DFT results

## Mo5Si3 (I4/mcm), substitutional Mo on the Si sublattice paired with a single Si vacancy
RPBE + transition-state theory with r²SCAN vibrations results
remark: the same calculation in r2SCAN missed its lab check on diffusion in compounds
base-10 logarithm of the c-axis defect diffusivity in cm²/s at 300 °C: -32.2

## Al5W (P6_322), aluminum interstitial (Al_i)
RPBE + transition-state theory with r²SCAN vibrations results
remark: the same calculation in r2SCAN missed its lab check on diffusion in compounds
log10 of the defect diffusivity in the basal plane in cm²/s at 300 °C: -3.3

## CaSi (Cmcm), calcium–silicon divacancy
RPBE + transition-state theory with r²SCAN vibrations results
remark: the same calculation in r2SCAN missed its lab check on diffusion in compounds; uses lower magnetic states in which it wasn't relaxed
base-10 logarithm of the c-axis defect diffusivity in cm²/s at 300 °C: -11.9

## Cu3Al (Pmmn), substitutional Al on the Cu sublattice paired with a single Cu vacancy, a < b setting
RPBE + transition-state theory with r²SCAN vibrations results
remark: the same calculation in r2SCAN missed its lab check on diffusion in compounds; a lower path may exist
log10 of the defect diffusion coefficient along the a axis in cm²/s at 300 °C: -9.2

## Al2Ti (Cmmm), interstitial Ti, with the a axis shorter than b
PBEsol + transition-state theory with r²SCAN vibrations results
remark: the same calculation in r2SCAN missed its lab check on diffusion in compounds; a lower path may exist; may not be converged with the cell's size
base-10 logarithm of the c-axis defect diffusivity in cm²/s at 300 °C: -12.9

## Pt adatom on Pt2Si(101) (I4/mmm phase, Pt-terminated), unreconstructed, termination with the lowest surface energy
RPBE + transition-state theory with r²SCAN vibrations results
remark: the same calculation in r2SCAN missed its lab check on pure metals' adatoms; this ideal face wouldn't be stable in equilibrium
log10 of the single-defect diffusivity in the [010] direction in cm² s⁻¹ at 300 °C: -6.6
log10 surface mass diffusivity δD [cm³/s], stoichiometric crystal, [010] direction, 100 °C: -31.0
log10 surface mass diffusivity δD [cm³/s], stoichiometric crystal, [010] direction, 300 °C: -23.5
log10 surface mass diffusivity δD [cm³/s], stoichiometric crystal, [010] direction, 400 °C: -21.5

## single Al adatom on the Al-terminated (001) surface of D0_22-Al3Nb, unreconstructed, termination with the lowest surface energy
PBEsol + transition-state theory with r²SCAN vibrations results
remark: the same calculation in r2SCAN missed its lab check on pure metals' adatoms; this ideal face wouldn't be stable in equilibrium
log10 of the defect diffusion coefficient in cm²/s at 300 °C: -9.5

## ScAl (Pm-3m), scandium–aluminum divacancy
RPBE + transition-state theory with r²SCAN vibrations results
remark: the same calculation in r2SCAN missed its lab check on diffusion in compounds
log10 of the defect diffusion coefficient in cm²/s at 300 °C: -11.5